{"formula": "orthorhombic Ni2GaAs (nickel gallium arsenide)", "sg": "Pmn21", "xc": "DFT-PBE", "unit-cell edge length a [Å]": 3.473, "cell length b [Å]": 5.445, "lattice parameter c [Å]": 5.845, "D_calc [g/cm³]": 7.872, "average nearest-neighbor distance [Å]": 2.366, "separation of the closest pair of atoms [Å]": 2.330}
{"formula": "trigonal MoSSe", "sg": "P-3m1", "case": "two-dimensional crystal, 2 layers thick", "xc": "PBE+D3(BJ)", "ionization energy [eV]": 4.58}
{"formula": "hexagonal-diamond germanium", "case": "(0001) face, film thickness: 13.2 Å, termination: H", "xc": "DFT-HSE06", "CBM depth below vacuum [eV]": 3.84}
{"formula": "Au2O3", "sg": "Fdd2", "case": "(010) surface, 12.8 Å film", "xc": "DFT-PBE", "CBM depth below vacuum [eV]": 6.31}
{"formula": "beta-trigermanium tetranitride", "sg": "P63/m", "case": "(0001) face, 7.7 Å slab", "xc": "PBE+D3", "CBM depth below vacuum [eV]": 5.14}
{"formula": "zincblende boron antimonide", "case": "(110) face, 3.7 Å slab", "xc": "DFT-PBE", "CBM depth below vacuum [eV]": 4.09}
{"formula": "nickel", "experiment": "a = 3.52 Å (fcc, 298 K), density 8890 kg/m³ (298 K, 99.6% pure)", "xc": "DFT-PBEsol", "unit-cell edge length a [Å]": 3.463, "D_calc [g/cm³]": 9.385, "average nearest-neighbor distance [Å]": 2.449, "avg. distance from Ni to its 12 NNs [Å]": 2.449}
{"formula": "baddeleyite (zirconium(IV) oxide)", "case": "(001) face, 5.3 Å slab", "experiment": "ZrO2 (monoclinic, P21/c): mean surface energy 2.9 J/m² (surface enthalpy, hydrated surface, averaged over facets, calorimetry on nanoparticles)", "xc": "DFT-PBEsol", "remark": "doubtful: it includes the strain energy of another functional's geometry", "surface formation energy [J m⁻²]": 1.31}